DFT results

RPBE run on InGa4AlP6 (R3) (remark: doubtful: it includes the strain energy of another functional's geometry) finished: heat of formation = -0.38 eV/atom
DFT-PBEsol run on Ba2TiZrO6 (P4/mmm) finished: computed minimum direct energy gap = 2.005 eV
BLYP run on Y3Sc2Al2N7 (R3m) (remark: doubtful: it includes the strain energy of another functional's geometry) finished: heat of formation = -1.77 eV/atom
DFT-PBEsol run on SnHfGe2 (R3m) finished: density of states within about 0.2 eV of the Fermi energy = 0.181 states/eV per atom, mean Fermi velocity ⟨v_F⟩ = 2.829 10⁵ m/s
PBE0@PBE run on Ga4Se3S (P3m1), -2.4% biaxial strain in the (0001) plane finished: computed minimum direct energy gap = 3.019 eV
DFT-PBEsol run on CdZnSeTe (R3m) finished: density of states within about 0.2 eV of the Fermi energy = 0.317 states/eV per atom, mean Fermi velocity ⟨v_F⟩ = 5.478 10⁵ m/s
DFT-PBEsol run on ordered TiSe0.5S0.5 (Pmm2), +1.2% biaxial strain in the (010) plane finished: computed band gap = 0.00 eV
PW91 run on AgAuReCl6 (R3) finished: m_h* (harmonic average over directions) = 1.603 m₀, largest atomic spin magnetic moment = 2.054 Bohr magnetons